First-principles data

Calculations on Ca₅MgAu₆ [Immm, orthorhombic] with r²SCAN yield a mean Bader charge (Ca) of 1.39 e, a mean Bader charge (Mg) of 1.57 e and a mean Bader charge (Au) of -1.42 e. With r²SCAN, we obtain for CsPaMoO₆ [Imma, orthorhombic] an electrons per atom (filled shells, Mo 4d) of 3.3, a band centre from the valence band top (filled shells, Mo 4d) of -4.28 eV, an electrons per atom (filled shells, O 2p) of 4.7 and a band centre from the valence band top (filled shells, O 2p) of -2.16 eV. With r²SCAN, we obtain for NbO₂F [P2₁2₁2₁, orthorhombic] a mean Bader charge (Nb) of 2.94 e, a mean Bader charge (O) of -1.09 e and a mean Bader charge (F) of -0.76 e. With r²SCAN, we obtain for SrCuGa [P-62m, hexagonal] a nearest neighbours (Cu–Ga) of 2.65 Å and a nearest neighbours (Sr–Cu) of 3.05 Å.